Within r2SCAN+rVV10, the band of the symmetric C-H stretch of CH3 bonded to C (one mode per cell) at the reacting site after the step O-H* + Hf(MeCp)2Me(OMe) → O-Hf(MeCp)Me(OMe)* + MeCpH on α-cristobalite SiO2(101) with 4.9 single silanols per nm² (1.6 nm² cell) (remark: the product may have lower forms) is found to have a mean internuclear distance r of the bonds taking part in the stretch of 1.094 Å and an interatomic force constant along the bond axis, from the Cartesian Hessian of 29.6 eV/Å².